crystal; space group; method; L* value; CIELAB a*; CIELAB b*; C*ab
LaAu4Al4; P42/nmc; r2SCAN; 82; 0.00; 3; 3
hexagonal ErPdSn; P-62m; r2SCAN; 75; 5; 6; 8
cubic Mg2NiIr; Fm-3m; r2SCAN; 82; 3; 4; 5
orthorhombic CaScGa3; Cmcm; r2SCAN; 74; 1; 4; 4
tetragonal SrAgO2; P4/mmm; r2SCAN; 58; 27; 21; 34
La2Zn4In3Ga; P-4m2; r2SCAN; 80; 2; 0.00; 2
tetragonal Ba2CaPt4Ga3; P-4m2; r2SCAN; 75; 2; 12; 12
rhombohedral Mg2IrCu3; R-3m; r2SCAN; 83; -1; 0.00; 1
IrPd3Sn4; Pm; r2SCAN; 79; 0.00; 3; 3
monoclinic AuSb4; P2_1/c; r²SCAN+rVV10; 79; 1; 1; 1
hexagonal ordered Hf2Sn0.5Si0.5C; P-6m2; r2SCAN; 74; 2; -1; 2
orthorhombic YScGa3; Cmcm; r2SCAN; 74; 3; 8; 8